Calculated properties

bare Co(0001), surface Co atom (bonded to 9 Co, and to C of the adsorbate; level with the adsorbate-free surface's top heavy atom) beside intact adsorbed PhSH, coverage 1.19 per nm²
functional: RPBE ΔSCF on r2SCAN+rVV10 geometries
remark: its lab check passed, but had no case like this; its calibration, in a metal, may not carry over; at best metastable, as a reacted form is lower; about the mean of a spin-split line
Co 2p3/2 core-level binding energy relative to E_F (calibrated against one experimental peak): 778.16 eV